DFT results

- beryllium arsenide (space group P4₂/nmc): r2SCAN bulk modulus 83 GPa